According to r2SCAN, Na4NpO5 (I4/m) (at 600 K) has a lattice thermal conductivity of 2.8 W/(m K), an isotopically pure lattice thermal conductivity of 2.8 W/(m K), a lattice thermal conductivity in 100 nm grains of 2.2 W/(m K), a lattice thermal diffusivity of 0.92 mm²/s, an isochoric heat capacity of 3.06 MJ/(m³ K) and a heat capacity weighted anharmonic linewidth percent of frequency of 7.3.
According to r2SCAN, YbNaSiO₄ (Pnma, No. 62) (temperature: 600 K) has a lattice thermal conductivity of 2.7 W/(m K), an isotopically pure lattice thermal conductivity of 2.7 W/(m K), a lattice thermal conductivity in 100 nm grains of 2.2 W/(m K), a lattice thermal diffusivity of 0.93 mm²/s, an isochoric heat capacity of 2.94 MJ/(m³ K) and a heat capacity weighted anharmonic linewidth percent of frequency of 3.7.
According to r2SCAN, MgCu₂O₄ (I4₁/a, No. 88) (temperature: 600 K) has a lattice thermal conductivity of 3.1 W/(m K), an isotopically pure lattice thermal conductivity of 3.1 W/(m K), a lattice thermal conductivity in 100 nm grains of 2.7 W/(m K), a lattice thermal diffusivity of 0.78 mm²/s, an isochoric heat capacity of 3.97 MJ/(m³ K) and a heat capacity weighted anharmonic linewidth percent of frequency of 5.2.
At the r²SCAN+rVV10 level, chalcopyrite cadmium germanium diarsenide (temperature: 600 K) shows a lattice thermal conductivity (a) of 2.9 W/(m K), a lattice thermal conductivity (b) of 2.9 W/(m K) and a lattice thermal conductivity (c) of 3.1 W/(m K).
According to r2SCAN, Mg₁₇Sr₂ (P6₃/mmc, No. 194) (temperature: 300 K) (remark: metallic, and in good metals electrons carry most of the heat; the lattice part leaves out scattering by electrons, so may be too high) has a lattice thermal conductivity of 1.8 W/(m K), an isotopically pure lattice thermal conductivity of 1.9 W/(m K), a lattice thermal conductivity in 100 nm grains of 1.4 W/(m K), a lattice thermal diffusivity of 1.2 mm²/s, an isochoric heat capacity of 1.51 MJ/(m³ K) and a heat capacity weighted anharmonic linewidth percent of frequency of 2.0.
At the r²SCAN+rVV10 level, Al₃Te₃I (Pnma, No. 62) (temperature: 600 K) shows a lattice thermal conductivity of 1.1 W/(m K), an isotopically pure lattice thermal conductivity of 1.1 W/(m K), a lattice thermal conductivity in 100 nm grains of 0.96 W/(m K), a lattice thermal diffusivity of 0.91 mm²/s, an isochoric heat capacity of 1.23 MJ/(m³ K) and a heat capacity weighted anharmonic linewidth percent of frequency of 2.3.
According to r²SCAN+rVV10, PrRbTe₄ (P4/nbm, No. 125) (temperature: 300 K) has a lattice thermal conductivity of 1.2 W/(m K), an isotopically pure lattice thermal conductivity of 1.2 W/(m K), a lattice thermal conductivity in 100 nm grains of 0.94 W/(m K), a lattice thermal diffusivity of 1.1 mm²/s, an isochoric heat capacity of 1.11 MJ/(m³ K) and a heat capacity weighted anharmonic linewidth percent of frequency of 2.4.
At the r²SCAN+rVV10 level, TiP₂Se₆ (R3, No. 146) (temperature: 600 K) shows a lattice thermal conductivity of 1.9 W/(m K), an isotopically pure lattice thermal conductivity of 1.9 W/(m K), a lattice thermal conductivity in 100 nm grains of 1.4 W/(m K), a lattice thermal diffusivity of 1.2 mm²/s, an isochoric heat capacity of 1.57 MJ/(m³ K) and a heat capacity weighted anharmonic linewidth percent of frequency of 2.7.
At the r2SCAN level, magnesium orthogermanate (Mg₂GeO₄) (Imma, No. 74) (temperature: 600 K) shows a lattice thermal conductivity (a) of 8.2 W/(m K), a lattice thermal conductivity (b) of 10 W/(m K) and a lattice thermal conductivity (c) of 9.1 W/(m K).
According to r2SCAN, Gd2Mo3O12 (Pba2) (at 300 K) has a lattice thermal conductivity (a) of 0.89 W/(m K), a lattice thermal conductivity (b) of 0.87 W/(m K) and a lattice thermal conductivity (c) of 0.73 W/(m K).
According to r2SCAN, KGeON (Pca2₁, No. 29) (temperature: 600 K) has a lattice thermal conductivity (a) of 2.3 W/(m K), a lattice thermal conductivity (b) of 1.1 W/(m K) and a lattice thermal conductivity (c) of 3.2 W/(m K).
According to r2SCAN, ScGa(BO3)2 (R-3) (at 600 K) has a lattice thermal conductivity of 7.0 W/(m K), an isotopically pure lattice thermal conductivity of 7.1 W/(m K), a lattice thermal conductivity in 100 nm grains of 5.5 W/(m K), a lattice thermal diffusivity of 1.9 mm²/s, an isochoric heat capacity of 3.76 MJ/(m³ K) and a heat capacity weighted anharmonic linewidth percent of frequency of 2.5.